Relaxed structures from a DFT study of the etch step (*N)Si(OH)3 + H2O(g) → *NH + Si(OH)4(g) (H2O breaking the last Si-N back bond; once the site has reacted with 2 H2O) on β-Si3N4(0001) with 6.0 OH and 6.0 NH per nm²

They can include metastable forms, forms that only their symmetry keeps from distorting, and reference structures, such as a clean host or a free molecule. Many lattices were held, and may come from another functional. Learned potentials proposed many of the starting structures, and made any amorphous part.

A slab (42 H, 60 N, 12 O and 45 Si atoms), relaxed in r2SCAN+rVV10 with the first 60 atoms held:
159
Lattice="13.1581 0 0 -6.5791 11.3953 0 0 0 25" pbc="T T F"
H 10.91 0.98 6
H 6.86 1.36 6
H 1.97 1.46 6
H 4.33 4.77 6
H 0.28 5.16 6
H 8.55 5.26 6
H -2.25 8.57 6
H 6.86 8.96 6
H 1.97 9.06 6
H 4.55 1.87 6.36
H -0.66 2.73 6.36
H 9.27 3 6.36
H -2.03 5.66 6.36
H 5.92 6.52 6.36
H 2.69 6.8 6.36
H 4.55 9.46 6.36
H -0.66 10.32 6.36
H -3.89 10.6 6.36
N 8.77 0 7.2
Si 10.49 0.21 7.2
Si 7.73 1.38 7.2
Si 1.52 2.21 7.2
N -0.2 2.39 7.2
N 4.61 2.43 7.2
N 8.75 2.78 7.2
N 2.19 3.8 7.2
Si 3.91 4.01 7.2
Si 1.15 5.18 7.2
Si 8.1 6.01 7.2
N -1.97 6.22 7.2
N 6.38 6.19 7.2
N 2.17 6.58 7.2
N 8.768 7.6 7.2
Si -2.67 7.81 7.2
Si 7.73 8.98 7.2
Si 1.52 9.8 7.2
N -0.2 9.99 7.2
N 4.61 10.02 7.2
N -4.41 10.38 7.2
N 4.39 0 8.65
N 10.98 1.02 8.65
N 1.97 1.37 8.65
N 6.78 1.41 8.65
Si 5.06 1.59 8.65
Si -1.15 2.42 8.65
Si 9.25 3.59 8.65
N -2.19 3.8 8.65
N 4.41 4.82 8.65
N 0.2 5.2 8.65
N 8.55 5.17 8.65
Si -1.52 5.39 8.65
Si 5.43 6.22 8.65
Si 2.67 7.38 8.65
N 4.39 7.6 8.65
N -2.17 8.62 8.65
N 1.97 8.97 8.65
N 6.78 9 8.65
Si 5.06 9.19 8.65
Si -1.15 10.02 8.65
Si -3.91 11.18 8.65
N 8.762 0.008 10.106
Si 10.48 0.2 10.092
Si 7.737 1.4 10.098
Si 1.504 2.212 10.094
N -0.221 2.394 10.099
N 4.626 2.417 10.094
N 8.762 2.8 10.103
Si 3.922 3.999 10.113
Si 1.16 5.186 10.12
Si 8.085 6.005 10.098
N -1.936 6.209 10.112
N 6.358 6.19 10.099
N 2.178 6.592 10.099
N -4.379 7.59 10.12
Si -2.656 7.793 10.102
Si 7.742 8.979 10.097
Si 1.505 9.815 10.095
N -0.219 9.989 10.101
N 4.615 10.015 10.095
N -4.386 10.371 10.097
N 2.2 3.799 10.172
N 10.965 0.999 11.534
N 2.022 1.343 11.463
N 6.793 1.441 11.547
Si 2.67 7.426 11.546
N 1.954 8.993 11.546
N 6.806 9.032 11.55
Si 5.074 1.58 11.55
Si -1.186 2.397 11.552
Si 9.242 3.608 11.569
N 4.405 4.806 11.577
N 0.252 5.184 11.604
N 8.525 5.181 11.551
Si -1.48 5.376 11.577
Si 5.407 6.227 11.554
N 4.391 7.62 11.638
N -2.157 8.589 11.554
Si 5.085 9.206 11.56
Si -1.147 9.991 11.571
Si -3.886 11.171 11.557
N -2.193 3.802 11.667
N -2.17 11.378 11.668
H 2.362 1.98 12.181
H 0.617 1.83 12.907
N 4.488 2.426 12.925
N 6.428 6.277 12.944
N 2.198 6.563 12.927
Si 10.45 0.237 13.015
Si 7.718 1.368 13.014
N -0.276 2.294 12.99
N 8.746 2.746 12.978
Si 8.127 6.041 13.006
N -2.021 6.242 12.974
Si -2.684 7.833 13.025
Si 7.736 8.983 13.021
Si 1.544 9.813 13.022
N -0.161 9.989 12.985
N 4.572 10.063 12.965
N -4.423 10.371 12.98
N 8.753 0.009 13.117
Si 3.957 4.051 13.086
Si 1.19 5.214 13.096
N -4.38 7.62 13.146
H 4.028 1.787 13.575
H 9.522 2.624 13.633
H -0.244 3.081 13.621
N 2.277 3.945 13.601
H -2.518 5.621 13.617
H 6.13 7.011 13.591
H 4.114 9.438 13.632
H -0.466 10.712 13.639
H 2.85 6.666 13.707
H -3.716 10.371 13.715
H 5.562 5.23 13.994
H -0.652 5.891 14.077
H 11.752 1.512 14.183
H 8.454 4.243 14.209
H -1.297 8.994 14.249
H 6.02 9.573 14.237
O 10.866 1.107 14.325
O 6.725 1.323 14.31
H 5.998 1.965 14.259
O 4.721 4.818 14.304
O 8.624 5.197 14.311
O 0.121 5.335 14.334
O -2.213 8.678 14.335
O 6.744 8.927 14.319
H 1.705 0.771 14.404
O 2.118 9.082 14.36
H 1.962 8.147 14.538
O 2.364 1.392 14.736
Si 2.052 2.975 15.043
H 3.769 5.905 15.508
H 0.19 3.983 15.613
O 3.211 6.696 15.634
O 0.562 3.087 15.668
O 3.225 3.408 16.085
H 3.612 7.197 16.35
H 3.322 2.849 16.86

A slab (42 H, 60 N, 12 O and 45 Si atoms), relaxed in r2SCAN+rVV10 with the first 60 atoms held:
159
Lattice="13.1581 0 0 -6.5791 11.3953 0 0 0 25" pbc="T T F"
H 10.91 0.98 6
H 6.86 1.36 6
H 1.97 1.46 6
H 4.33 4.77 6
H 0.28 5.16 6
H 8.55 5.26 6
H -2.25 8.57 6
H 6.86 8.96 6
H 1.97 9.06 6
H 4.55 1.87 6.36
H -0.66 2.73 6.36
H 9.27 3 6.36
H -2.03 5.66 6.36
H 5.92 6.52 6.36
H 2.69 6.8 6.36
H 4.55 9.46 6.36
H -0.66 10.32 6.36
H -3.89 10.6 6.36
N 8.77 0 7.2
Si 10.49 0.21 7.2
Si 7.73 1.38 7.2
Si 1.52 2.21 7.2
N -0.2 2.39 7.2
N 4.61 2.43 7.2
N 8.75 2.78 7.2
N 2.19 3.8 7.2
Si 3.91 4.01 7.2
Si 1.15 5.18 7.2
Si 8.1 6.01 7.2
N -1.97 6.22 7.2
N 6.38 6.19 7.2
N 2.17 6.58 7.2
N 8.768 7.6 7.2
Si -2.67 7.81 7.2
Si 7.73 8.98 7.2
Si 1.52 9.8 7.2
N -0.2 9.99 7.2
N 4.61 10.02 7.2
N -4.41 10.38 7.2
N 4.39 0 8.65
N 10.98 1.02 8.65
N 1.97 1.37 8.65
N 6.78 1.41 8.65
Si 5.06 1.59 8.65
Si -1.15 2.42 8.65
Si 9.25 3.59 8.65
N -2.19 3.8 8.65
N 4.41 4.82 8.65
N 0.2 5.2 8.65
N 8.55 5.17 8.65
Si -1.52 5.39 8.65
Si 5.43 6.22 8.65
Si 2.67 7.38 8.65
N 4.39 7.6 8.65
N -2.17 8.62 8.65
N 1.97 8.97 8.65
N 6.78 9 8.65
Si 5.06 9.19 8.65
Si -1.15 10.02 8.65
Si -3.91 11.18 8.65
N 8.765 0.007 10.119
Si 10.485 0.196 10.097
Si 7.736 1.4 10.1
Si 1.504 2.208 10.097
N -0.222 2.397 10.1
N 4.628 2.422 10.098
N 8.769 2.795 10.102
Si 3.913 4 10.11
Si 1.157 5.185 10.114
Si 8.094 6.005 10.098
N -1.938 6.211 10.108
N 6.364 6.181 10.098
N 2.174 6.59 10.096
N -4.378 7.594 10.121
Si -2.656 7.797 10.104
Si 7.743 8.981 10.097
Si 1.501 9.815 10.093
N -0.22 9.996 10.1
N 4.611 10.007 10.096
N -4.383 10.371 10.094
N 2.192 3.799 10.167
N 2.005 1.336 11.463
N 8.574 5.192 11.539
Si 2.675 7.424 11.534
N 1.942 8.984 11.542
N 6.801 9.019 11.546
Si 5.084 9.178 11.55
N 10.99 0.977 11.551
N 6.795 1.444 11.554
Si 5.07 1.589 11.56
Si -1.177 2.39 11.554
Si 9.253 3.611 11.563
N 4.377 4.812 11.575
N 0.246 5.208 11.599
Si -1.491 5.379 11.571
Si 5.424 6.21 11.56
N 4.388 7.599 11.624
N -2.148 8.589 11.554
Si -1.157 10.002 11.567
Si -3.896 11.171 11.561
N -2.181 3.795 11.662
N -2.176 11.391 11.668
H 2.206 1.946 12.251
N 6.456 6.227 12.899
N 2.221 6.567 12.948
N -4.413 10.327 12.945
Si 10.467 0.207 13.029
Si 7.731 1.366 13.016
N -0.309 2.324 13.024
N 4.5 2.442 12.956
N 8.763 2.736 12.967
Si 8.126 6.027 13.004
N -2.018 6.24 12.975
Si -2.684 7.839 13.029
Si 7.733 8.956 13.019
Si 1.533 9.817 13.013
N -0.165 10.013 12.976
N 4.55 10.01 12.969
N 8.765 -0.001 13.145
H 0.506 1.731 13.112
Si 3.937 4.063 13.067
Si 1.176 5.226 13.08
N -4.373 7.605 13.157
H 3.991 1.798 13.566
H 9.527 2.649 13.639
H -0.248 3.146 13.605
N 2.24 3.939 13.558
H -2.535 5.622 13.605
H 3.015 6.49 13.583
H 4.032 9.382 13.588
H -0.473 10.731 13.633
H 5.965 6.28 13.785
H -3.816 10.477 13.753
H -0.674 5.908 14.043
H 5.909 9.494 14.045
H 11.757 1.579 14.059
H 5.981 1.952 14.197
H 8.411 4.248 14.245
H 1.875 8.035 14.234
H -1.279 8.99 14.246
O 10.956 1.045 14.338
O 6.731 1.339 14.308
O 4.613 4.946 14.277
O 8.631 5.192 14.316
O 0.119 5.382 14.324
O -2.188 8.66 14.343
O 2.064 8.985 14.316
O 6.733 9.026 14.319
O 2.28 1.464 14.739
Si 2.012 3.034 15.03
H 1.61 0.828 15.145
H 4.267 4.661 15.144
H 7.007 10.456 15.442
H 0.162 4.059 15.633
H 12.761 0.338 15.733
O 0.547 3.17 15.711
O -6.096 11.347 15.841
O 3.187 3.608 16.045
H 3.325 3.126 16.865
